DFT results

LiCuInAlTe4 (I-4)
functional: HSEsol
calculated energy gap: 2.0 eV

Sn3GeSe8 (P2/m)
functional: LDA
bulk elastic modulus: 39 GPa